Calculations on a slab model of the tetragonal HfO$_2$ (110) surface (P42/nmc, free-standing, 6 cation layers) (indexed on a 3.6 × 3.6 × 5.2 Å cell, with 2 HF taken up on each face per 26 Å² cell) with PBEsol on r2SCAN+rVV10 geometries (remark: not checked against measurements; it may have no barrier to the lower form; sensitive to the arrangement of H; only metastable) yield an absolute vacuum-level difference between the two surfaces of 0.00 eV.
With r2SCAN+rVV10, we obtain for an M-phase (P21/c) ZrO$_2$ (-111) film with 8 layers of metal ions and vacuum on both sides (with 4 H2O taken up on each face per 44 Å² cell) (remark: not checked against measurements; some molecules are loosely bound and turn easily; sensitive to the arrangement of H) an absolute vacuum-level difference between the two surfaces of 0.06 eV and a change in ionization potential relative to the bare film (from the bulk VBM, averaged over both surfaces) of -1.56 eV.
Calculations on an M-phase (P21/c) Hf$_{0.5}$Zr$_{0.5}$O$_2$ (111) film with 5 layers of metal ions and vacuum on both sides (Hf and Zr in alternate planes, with 5 H2O taken up on each face per 49 Å² cell) with PBEsol on r2SCAN+rVV10 geometries (remark: not checked against measurements; some molecules are loosely bound and turn easily; sensitive to the arrangement of H) yield an absolute vacuum-level difference between the two surfaces of 0.08 eV.